[PBEsol on r²SCAN+rVV10 geometries] unsupported 6-cation-layer HfO2 (-111) slab cleaved from the monoclinic P21/c phase, clean surfaces, 2 Sm substituting for Hf and 1 O vacancy per 44 Å² cell, dopants in the surface cation layer (remark: not checked against measurements): solution energy (taking up bixbyite Sm2O3 and giving off monoclinic HfO2) = -0.458 eV per Sm, dopant-induced shift in the vacuum-level step ΔE_vac (dopant side minus far side) = -1.25 eV